Calculated properties

* Cl on S's site near the interface of amorphous HfO2 on monolayer MoS2, 1.3 Å from interface 1 in monolayer MoS2: TASK (remark: one site in one model; shallow levels aren't counted; includes a wider rearrangement of the stack; a broken-symmetry spin state; its depth differs with its charge) energetically favoured charge state with the Fermi level at the valence-band maximum of single-layer MoS2 1 e, charge state with the lowest formation energy for E_F at the CBM of ML MoS2 -2 e